crystal; case; theory; remark; share of the named motion in the band [%]
SiO2(101) (α-cristobalite, 4.9 single silanols/nm²); "band of the bend of CH bonded to two C and Ru (mixed with the C-C stretch of CH bonded to two C and Ru; wag of CH2 bonded to two C; the 2nd highest in wavenumber of 5 such; one mode per cell) at the reacting site after the step O-H* + Ru(EtCp)(dmpd) → O-Ru(EtCp)* + Hdmpd (dmpd = 2,4-dimethylpentadienyl), A_cell = 1.6 nm²"; r2SCAN+rVV10; the product may have lower forms; 28
aminated monoclinic HfO2(001), with 3.8 bridging NH2 and 3.8 bridging OH per nm²; "band of the antisymmetric Hf-O stretch of OH bonded to two Hf (mixed with the skeletal bend at Hf bonded to N and six O; 4 modes per cell), 1.1 nm² cell"; r2SCAN+rVV10; less sure, as it couples to atoms that were held; 50
Si(001)-(2×1) surface terminated with hydrogen except at the reaction site; "band of the antisymmetric stretch of H bonded to B and Si (mixed with the symmetric stretch of H bonded to B and Si; one mode per cell) at the reacting site after the step B2H6(g) → BH3* + BH3(g) (at the two atoms of one dimer (bare Si and bare Ge)), A_cell = 2.4 nm²"; r2SCAN+rVV10; the product may have lower forms; 58
amorphous Al2O3 surface model (OH coverage = 7.2 nm⁻²); "band of the symmetric Al-O stretch of OH bonded to two Al (mixed with the skeletal bend at Al bonded to five O; one mode per cell), A_cell = 1.1 nm²"; r2SCAN+rVV10; "one small patch, and a learned potential made the glass; less sure, as it couples to atoms that were held"; 42
β-Si3N4(0001) with 6.0 NH2 and 6.0 NH per nm²; "band of the rock of CH3 bonded to C (the 2nd highest in wavenumber of 3 such; 2 modes per cell) at the reacting site after the step N-H* + Hf(NEtMe)4 → N-Hf(NEtMe)3* + HNEtMe, 1.5 nm² cell"; r2SCAN+rVV10; the product may have lower forms; 25
clean Ru(0001) surface; "band of the skeletal bend at N bonded to two C and two Ru (mixed with the rock of CH3 bonded to N; symmetric Ru-N stretch of N bonded to two C and two Ru; the highest in wavenumber of 3 such; one mode per cell) at the reacting site before the step NMe2* + H* → HNMe2 (earlier: HNMe2 dissociates at a bond to H), A_cell = 1.0 nm²"; r2SCAN+rVV10; -; 52
AlN(10-10), with one NH2 on each top Al and one H on each top N; "band of the bend of NH bonded to Al and Hf (mixed with the symmetric N-C stretch of CH3 bonded to N; the higher in wavenumber of 2 such; one mode per cell) at the reacting site after the step N-H* + Hf(NMe2)4 → N-Hf(NMe2)3* + HNMe2, 0.9 nm² cell"; r2SCAN+rVV10; "noisy force constants; the product may have lower forms"; 52